Calculated properties

compound & symmetry & system & method & D(E) averaged from about 0.4 eV below to about 0.4 eV above E$_F$ [states/eV per atom] \\
\hline
Pt$_4$Th$_3$ & R-3 & neutral platinum vacancy (site 2 of 3), cell size N$_{atoms}$ = 28 & r2SCAN+D3(BJ) & 0.626 \\